Crystal & Space group & Functional & Remark & Magnetization M [Bohr magnetons per atom] \\
\hline
Er1 F7 Rb1 Sb1 & Cmcm & r2SCAN+rVV10 & 4f moments left out & 0.0 \\
NaAsSeS & Pm & r2SCAN+rVV10 & - & 0.0 \\
As2 Pt1 Sr2 & Cmc2$_1$ & r2SCAN+rVV10 & - & 0.0 \\
Hf3 Mo1 & Fm-3m & r2SCAN & - & 0.2 \\
Ga2 O4 Sr1 & Pmmn & r2SCAN & - & 0.0 \\
Cl4 Mg1 Pd1 & P-1 & r2SCAN & - & 0.0 \\
Fe1 O2 Zn1 & P-4m2 & r2SCAN+U & - & 0.0 \\
Mn1 Sn1 Sr1 & P4/nmm & r2SCAN & - & 0.0 \\
Ag1 K3 Mo4 O12 & Im-3m & r2SCAN & - & 0.0 \\
Ca3 Gd4 Na1 Nb1 O28 Ta4 Ti3 & P1 & r2SCAN & - & 0.0 \\
Fe4 Ni3 & P-1 & r2SCAN & - & 1.9 \\
In1 Nb1 O3 & R-3 & r2SCANh & - & 0.0 \\
HfSnO3 & R3m & r2SCAN+rVV10 & - & 0.0 \\
ZrF$_4$·3H$_2$O & P-1 & r2SCAN+rVV10 & - & 0.0 \\
Ag3 H1 Pd1 & P4/mmm & r2SCAN & - & 0.0 \\
Al4 Fe1 Ru2 Si1 & P4/mmm & r2SCAN & - & 0.0 \\